Calculated properties

formula	symmetry	system	functional	remark	result
ScCoB<sub>4</sub>	Pbam, orthorhombic	r²SCAN geometry, c < a < b setting	PBEsol + Boltzmann transport with a constant relaxation time	the same calculation in r2SCAN missed its lab check on Hall coefficients for a constant mean free path; the mean Hall coefficient's sign depends on the scattering that is assumed	ordinary weak-field Hall coefficient at 295 K (negative if electron-like) (field along a) 1.92 ×10⁻¹⁰ m³/C; ordinary weak-field Hall coefficient at 295 K (negative if electron-like) (field along b) 5.53 ×10⁻¹⁰ m³/C; ordinary weak-field Hall coefficient at 295 K (negative if electron-like) (field along c) -3.62 ×10⁻¹⁰ m³/C; ordinary weak-field Hall coefficient at 295 K (negative if electron-like) (averaged over directions) 1.28 ×10⁻¹⁰ m³/C
C15 CaPt<sub>2</sub>	Fd-3m, cubic	relaxed using the r2SCAN functional	r2SCAN + SOC + Boltzmann transport with a constant mean free path	the same calculation in r2SCAN missed its lab check; the mean Hall coefficient's sign depends on the scattering that is assumed	ordinary weak-field Hall coefficient at 295 K (negative if electron-like) -1.44 ×10⁻¹⁰ m³/C
B33 HfNi	-	structure optimized with r2SCAN, axes chosen so that b > c > a	PBEsol + Boltzmann transport with a constant relaxation time	the same calculation in r2SCAN missed its lab check on Hall coefficients for a constant mean free path; a component's sign depends on the scattering that is assumed	ordinary weak-field Hall coefficient at 295 K (negative if electron-like) (field along a) -4.16 ×10⁻¹⁰ m³/C; ordinary weak-field Hall coefficient at 295 K (negative if electron-like) (field along b) -0.451 ×10⁻¹⁰ m³/C; ordinary weak-field Hall coefficient at 295 K (negative if electron-like) (field along c) -2.37 ×10⁻¹⁰ m³/C; ordinary weak-field Hall coefficient at 295 K (negative if electron-like) (averaged over directions) -2.33 ×10⁻¹⁰ m³/C
Sc<sub>3</sub>Rh<sub>5</sub>B<sub>2</sub>	P4/mbm, tetragonal	relaxed using the r2SCAN functional	LAK + Boltzmann transport with a constant mean free path	the same calculation in r2SCAN missed its lab check; so anisotropic that a polycrystal's value can lie far from the mean	ordinary weak-field Hall coefficient at 295 K (negative if electron-like) (field along a) 7.33 ×10⁻¹⁰ m³/C; ordinary weak-field Hall coefficient at 295 K (negative if electron-like) (field along c) 17.5 ×10⁻¹⁰ m³/C; ordinary weak-field Hall coefficient at 295 K (negative if electron-like) (averaged over directions) 10.7 ×10⁻¹⁰ m³/C